When orthorhombic Be3SO2 (Cmc21) is calculated with HSE06+BSE, the exciton binding energy (lowest direct state) is 0.547 eV, the photon energy of the first optically allowed exciton resonance is 6.107 eV and the refractive index at λ = 589 nm from the Bethe–Salpeter equation is 2.174.

We ran HSE06+BSE on rhombohedral BN (under an applied pressure of 3 GPa) and found that its exciton binding energy (lowest direct state) is 0.758 eV, its photon energy of the first optically allowed exciton resonance is 5.292 eV and its refractive index at λ = 589 nm from the Bethe–Salpeter equation is 2.246. Experiment gives BN (cubic, F-43m) at ambient pressure a refractive index of 2.12. Experiment gives BN (hexagonal, P63/mmc) at ambient pressure an exciton binding energy of 130 meV.

When beta-MoZnO4 (ε_[001] = +1.5%, uniaxial) is calculated with HSE06+BSE, the exciton binding energy (lowest direct state) is 0.504 eV, the photon energy of the first optically allowed exciton resonance is 3.267 eV and the refractive index at λ = 589 nm from the Bethe–Salpeter equation is 2.428.

We ran HSE06+BSE on rhombohedral SnRaCl6 (R-3) and found that its exciton binding energy (lowest direct state) is 1.404 eV, its photon energy of the first optically allowed exciton resonance is 3.047 eV and its refractive index at λ = 589 nm from the Bethe–Salpeter equation is 1.995.

When triclinic NaS (P-1) is calculated with G0W0+BSE, the exciton binding energy (lowest direct state) is 1.347 eV, the photon energy of the first optically allowed exciton resonance is 3.111 eV and the refractive index at λ = 589 nm from the Bethe–Salpeter equation is 1.911.

We ran HSE06+BSE on monoclinic Cd2ZnC3N6 (C2/m) (under an applied pressure of 16 GPa) and found that its exciton binding energy (lowest direct state) is 0.433 eV and its refractive index at λ = 589 nm from the Bethe–Salpeter equation is 2.168.

When cubic MgSiF6 (Fm-3m) is calculated with HSE06+BSE, the exciton binding energy (lowest direct state) is 2.184 eV and the refractive index at λ = 589 nm from the Bethe–Salpeter equation is 1.392.

When hexagonal MgCN2 (P63/mmc) (ε_[1-100] = -2.4%, uniaxial) is calculated with HSE06+BSE, the exciton binding energy (lowest direct state) is 1.197 eV and the refractive index at λ = 589 nm from the Bethe–Salpeter equation is 1.931.

When monoclinic PbCa2Br6 (C2/m) ((001) plane strained biaxially by +2.4%) is calculated with G0W0+BSE, the exciton binding energy (lowest direct state) is 0.679 eV, the photon energy of the first optically allowed exciton resonance is 4.310 eV and the refractive index at λ = 589 nm from the Bethe–Salpeter equation is 2.040.

When cubic InSbO4 (F-43m) is calculated with HSE06+BSE, the exciton binding energy (lowest direct state) is 1.289 eV.

When double perovskite CaHe2ZrF6 is calculated with HSE06+BSE, the exciton binding energy (lowest direct state) is 3.632 eV, the photon energy of the first optically allowed exciton resonance is 6.365 eV and the refractive index at λ = 589 nm from the Bethe–Salpeter equation is 1.477.

When BaSO4 (Cmcm) is calculated with HSE06+BSE, the exciton binding energy (lowest direct state) is 1.337 eV and the refractive index at λ = 589 nm from the Bethe–Salpeter equation is 1.680. In experiments on BaSO4 (barite), the refractive index is 1.636 (single value listed for biaxial crystal).